DFT results

[GGA-PBEsol] isolated Mn adatom at the A-type step (square microfacet) of Pt(111): dNN(Pt) at the step foot = 2.52 Å, Bader net atomic charge at the bottom of the step = 0.89 e, unsigned Hirshfeld atomic spin moment at the foot of the step = 4.17 μB